Calculated properties

Compound & System & Theory & net magnetic moment of the simulation cell (spin only) [μB] & Maximum spin magnetic moment on a single atom [μB] \\
\hline
cubic perovskite strontium metasilicate & substitutional Nb on the Si site (Nb$_\text{Si}$), 12.5% Nb doping & OFR2 & 0.999 & 0.735 \\